Computed values

According to r²SCAN, interstitial Pd (Pd_i) diffusion in monoclinic ZrO2 (path: the lowest for long-range travel within one plane, charge +2) (remark: a rival form or path lies close; not checked against measurements) has an energy barrier to migration with the cell volume changed hydrostatically by -1.5% of 3.800 eV, an energy barrier to migration with the cell volume changed hydrostatically by +1.5% of 3.288 eV, a migration energy at -2% biaxial strain in the (001) plane of 2.963 eV, an Em under [100] uniaxial stress at -1% strain of 3.583 eV and an Em under [100] uniaxial stress at +1% strain of 3.463 eV.
At the r²SCAN level, interstitial Si (Si_i) diffusion in GaAs (path: the lowest for long-range travel, charge 0) (remark: a rival form or path lies close; this method missed its lab check) shows an energy barrier to migration with the cell volume changed hydrostatically by -1.5% of 0.733 eV, an energy barrier to migration with the cell volume changed hydrostatically by +1.5% of 0.767 eV, a diffusion barrier with +2% equibiaxial strain applied in the (001) plane (most favourable orientation) of 0.878 eV, an Em under [110] uniaxial stress at -1% strain (most favourable orientation) of 0.791 eV and an Em under [110] uniaxial stress at +1% strain (most favourable orientation) of 0.805 eV.
According to PBEsol, Zr migration by the vacancy mechanism in θ-TaN [P-6m2] (path: the lowest for long-range travel, on Ta's site, paired with a vacancy of Ta) (remark: a rival form or path lies close; not checked against measurements) has an energy barrier to migration with the cell volume changed hydrostatically by -1.5% of 4.088 eV, an energy barrier to migration with the cell volume changed hydrostatically by +1.5% of 3.884 eV, a migration energy at -2% biaxial strain in the (001) plane of 4.350 eV, a migration energy at +2% biaxial strain in the (001) plane of 3.531 eV, an Em under [100] uniaxial stress at -1% strain (most favourable orientation) of 3.977 eV and an Em under [100] uniaxial stress at +1% strain (most favourable orientation) of 3.877 eV.
At the r²SCAN level, As migration by the interstitial mechanism in cubic Sc2O3 [Ia-3] (path: the lowest for long-range travel, charge -1) (remark: a rival form or path lies close; not checked against measurements) shows an energy barrier to migration with the cell volume changed hydrostatically by -1.5% of 1.257 eV, an energy barrier to migration with the cell volume changed hydrostatically by +1.5% of 1.122 eV, a diffusion barrier with -2% equibiaxial strain applied in the (001) plane (most favourable orientation) of 1.265 eV, a diffusion barrier with +2% equibiaxial strain applied in the (001) plane (most favourable orientation) of 0.921 eV, an Em under [110] uniaxial stress at -1% strain (most favourable orientation) of 1.202 eV and an Em under [110] uniaxial stress at +1% strain (most favourable orientation) of 1.164 eV.